DFT results

* Au substituting for Si at the Σ13 (510)[001] symmetric tilt grain boundary in diamond-cubic Si, charge 0, one solute atom per 1.51 nm²: DD-PBE0 (remark: not checked against measurements) impurity segregation energy from substitutional solution in bulk silicon, energetically most favourable site (negative if bound) -0.88 eV